Simulation summary

Calculations on a neutral Se-on-W antisite in NbWSe4 [P-6m2] (24-atom cell, from the pure elements) with DFT-LDA (remark: doubtful: it includes the strain energy of another functional's geometry) yield a formation enthalpy of 4.2 eV.

Calculations on a neutral Zr vacancy in HfZrSe4 [I-4m2] (30-atom cell, from the pure elements) with MACE-MPA-0 (machine-learned potential) yield a formation enthalpy of 5.3 eV.

Calculations on a neutral vacant Mo site (next to 3 S and 3 Se) in Mo₂SSe₃ [P3m1] (24-atom supercell, referenced to the pure elements) with MACE-MPA-0 (machine-learned potential) (remark: doubtful: it includes the strain energy of another functional's geometry) yield a formation enthalpy of 4.4 eV.

With rev-vdW-DF2, we obtain for a neutral Te vacancy in NbWSe3Te [P3m1] (24-atom cell, from the pure elements) a formation enthalpy of 2.6 eV.

Calculations on a neutral Cu vacancy (site 2 of 3) in Cu5NiSn2 [Pmm2] (32-atom cell, from the pure elements) with r2SCAN+rVV10 (remark: doubtful: it includes the strain energy of another functional's geometry) yield a formation enthalpy of 0.7 eV.

Calculations on a neutral Ag antisite on the Na site in NaAgO [I4/mmm] (36-atom supercell, referenced to the pure elements) with DFT (PBEsol) yield a formation enthalpy of 2.3 eV.

Calculations on a neutral vacant Al site (site 2 of 2) in InAl₂BP₄ [P3m1] (32-atom supercell, referenced to the pure elements) with DFT (PBE) yield a formation enthalpy of 3.6 eV.

Calculations on a neutral Br interstitial in vacancy-ordered double perovskite rubidium hexabromotellurate [Fm3̄m] (36-atom supercell, referenced to the pure elements) with SevenNet-l3i5 (machine-learned potential) yield a formation enthalpy of 1.0 eV.

With r2SCAN meta-GGA, we obtain for a neutral H interstitial defect in selenium (Se) [P3₁21] ((0001) biaxial strain ε = -1%, 27-atom cell, relative to the pure elements) (remark: doubtful: it includes the strain energy of another functional's geometry) a formation enthalpy of 1.0 eV.

Calculations on a neutral vacant Si site (site 2 of 3) in Ge₃Si₅ [C2/c] (supercell of 32 atoms, under silicon-rich conditions) with PET-OMat-S (machine-learned potential) yield a formation enthalpy of 3.0 eV.

With PET-OMat-S (machine-learned potential), we obtain for a neutral W antisite on the Hf site in HfWN₂ [P6̄m2] (36-atom supercell, referenced to the pure elements) a formation enthalpy of 2.4 eV.

Calculations on a neutral Ge-on-C antisite in Si3CGe2 [Cm] (30-atom cell, from the pure elements) with DFT-LDA (remark: doubtful: it includes the strain energy of another functional's geometry) yield a formation enthalpy of -1.1 eV.